Simulation summary

According to r²SCAN, an O atom (bonded to 1 In, 1 Ga and 1 Zn; 3.42 Å from the defect) at an O vacancy (charge 0; the missing O was bonded to 1 Ga and 3 Zn; nearest metals Zn at 1.7 Å, Ga at 1.8 Å, Zn at 2.2 Å, Zn at 3.3 Å and Zn at 3.5 Å) in low-density a-InGaZnO4 model with ρ = 5.53 g·cm⁻³ (remark: such values missed their lab check; a learned potential made the glass) has a quadrupole coupling C_Q of ¹⁷O of 4.60 MHz and a field-gradient asymmetry η of 0.56.